Ir$_{5}$GaAl$_{4}$ [No. 123], neutral gallium-on-aluminum antisite defect (GaAl) (site 2 of 2), simulation box of 40 atoms; HSE12s; density of states within about 0.4 eV of the Fermi level 0.265 states/eV per atom
Hf$_{3}$TaAl$_{2}$C$_{2}$ [No. 156], scandium-on-hafnium substitution (ScHf) (site 2 of 3), site fraction 1/12; MS-PBEl; density of states within about 0.4 eV of the Fermi level 0.337 states/eV per atom
Zr$_{8}$In$_{2}$C$_{3}$N$_{3}$ [No. 164], neutral zirconium-on-indium antisite defect (ZrIn), simulation box of 48 atoms; r²SCAN; density of states within about 0.4 eV of the Fermi level 0.335 states/eV per atom
Ti$_{8}$Al [No. 139], tantalum-on-titanium substitution (TaTi) (next to 2 Al and 10 Ti), site fraction 1/24; r²SCAN; density of states within about 0.4 eV of the Fermi level 1.210 states/eV per atom
HfV2Ag2 [Cmcm]; HSE; density of states within about 0.4 eV of the Fermi level 0.558 states/eV per atom
Ru$_{4}$Pd$_{4}$Sb$_{3}$As [No. 215]; r2SCAN+SOC; density of states within about 0.4 eV of the Fermi level 0.564 states/eV per atom; energy of mixing from RuPdSb and RuPdAs in the F-43m structure 5.095 meV/atom
Hf$_{2}$Zn$_{3}$Al$_{3}$ [No. 47], gallium-on-zinc substitution (GaZn) (next to 4 Al, 4 Hf and 4 Zn), site fraction 1/12; GGA-PBEsol; density of states within about 0.4 eV of the Fermi level 0.278 states/eV per atom
Sn$_{3}$Ge$_{4}$ [No. 166]; DFT-LDA; density of states within about 0.4 eV of the Fermi level 0.051 states/eV per atom
W$_{2}$Mo$_{2}$P$_{5}$As$_{3}$ [No. 8]; rev-vdW-DF2; density of states within about 0.4 eV of the Fermi level 0.221 states/eV per atom
Ti2AgCu3 [P3m1], Pd substituting for Ag, 1 in 9; GGA-PBEsol; density of states within about 0.4 eV of the Fermi level 0.760 states/eV per atom
1T-NbS2 [P-3m1], V substituting for Nb, 1 in 9; r²SCAN; density of states within about 0.4 eV of the Fermi level 0.441 states/eV per atom; spin polarisation near the Fermi level 1.38 %; largest spin moment on one atom 1.746 μB
Ti$_{7}$Co$_{3}$ [No. 186], neutral titanium vacancy (VTi) (site 2 of 3), simulation box of 40 atoms; HSE12; density of states within about 0.4 eV of the Fermi level 0.599 states/eV per atom
Ta$_{8}$Zn [No. 139], neutral interstitial oxygen atom (O$_{i}$), simulation box of 27 atoms; HSEsol; density of states within about 0.4 eV of the Fermi level 0.665 states/eV per atom
Ru2Si [Pnma], Pb substituting for Ru (site 1 of 2), 12.5% Pb; r²SCAN; density of states within about 0.4 eV of the Fermi level 0.608 states/eV per atom
Sc$_{2}$SbBi [No. 57]; GGA-PBEsol; density of states within about 0.4 eV of the Fermi level 0.296 states/eV per atom
MnPt$_{4}$Pd$_{3}$ [No. 12], iron-on-palladium substitution (FePd) (next to 4 Mn and 8 Pt), site fraction 1/12; GGA-PBEsol; density of states within about 0.4 eV of the Fermi level 1.157 states/eV per atom; spin polarisation near the Fermi level 17.09 %; net spin moment of the cell 21.1 μB; largest spin moment on one atom 3.601 μB